DFT results

MgBiS2I (space group C2/m) | LDA | formation energy per atom -0.95 eV/atom
BaCa2Bi2 (space group P-3m1) | r2SCAN | one-third of the trace of the high-frequency dielectric tensor 7.803 | directionally averaged long-wavelength refractive index 2.793
Cd2Zn (space group C2/m) | PBEsol | lowest ω_opt(Γ) (< 0 if imaginary) 39.69 1/cm
CdZn6S7 (space group R3m) | PBEsol | hole eff. mass (directional harmonic avg.) 0.554 m₀